Cs$_2$N$_3$I [P4/mbm] (in the Cs$_2$N$_3$Br lattice) was studied in PBEsol, where its m$_e$* equals 0.58 mₑ.

urea (CH$_4$N$_2$O) [P-42$_1$m] (at 4 GPa) was studied in HISS, where its m$_e$* equals 0.79 mₑ.

Zr$_4$Pt$_4$SnGeSi$_2$ [Pm] (+1.2% [001] uniaxial strain) was studied in PBEsol (remark: doubtful), where its m$_e$* equals 1.06 mₑ.

Within HISS, In$_5$AlAs$_4$Sb$_2$ [P3m1] is found to have a m$_e$* of 0.05 mₑ.

Within PBEsol, AlGa$_3$P$_2$As$_2$ [R3m] is found to have a m$_e$* of 0.11 mₑ.

Sc$_2$GaAlN$_4$ [Cm] was studied in PBEsol, where its m$_e$* equals 0.39 mₑ.

Sr5TaSb3O15 [P3m1] was studied in PBEsol, where its m$_e$* equals 0.40 mₑ.

Within LDA, germanium tetrafluoride [C2/c] is found to have a m$_e$* of 0.97 mₑ.

Within r2SCAN, Sc5GaN6 [C2/m] (+2% biaxial strain in the (001) plane) (remark: doubtful) is found to have a m$_e$* of 0.34 mₑ.

Within SCAN+rVV10, Li2SnGeS4 [Cm] (-1% biaxial strain in the (100) plane) is found to have a m$_e$* of 0.49 mₑ.

LuBiH$_2$O$_2$S$_2$ [Pm] (in the YLuH$_2$O$_2$S$_2$ lattice) was studied in r2SCAN, where its m$_e$* equals 0.40 mₑ.

C26H34N4 [P-1] (at 3 GPa) was studied in SCC-DFTB+LJ (tight binding), where its m$_e$* equals 4.87 mₑ.